- AlAsGaSb in #26: BEEF-vdW calculated direct gap E_g,dir 0.247 eV
- MoNb(100) in #129, 4.5 Å film: r2SCAN DOS near E_F (about ±0.2 eV) 1.052 states/eV per atom
- CaY4Rh5 in P4/mmm, (110) surface, 9.6 Å film: HSE12s calculated band gap 0.00 eV
- RbMgAgTe2, (100) film, about 9 Å thick, with S for the outermost Te: HSE06 conduction band minimum below the vacuum level 2.40 eV
- As2TiZr(11-20) in #186, 5.5 Å film: r2SCAN workfunction 4.16 eV
- Co4MnNi8(100) in #12, 11.7 Å film: HSE06 magnetization M 1.39 μB per atom
- Sr2V2O7 in P-1, neutral O vacancy (site 1 of 7), 44-atom cell, from the pure elements: PBEsol E_f 4.48 eV
- C7Hf6Nb in #166: HSE06 DOS near E_F (about ±0.4 eV) 0.145 states/eV per atom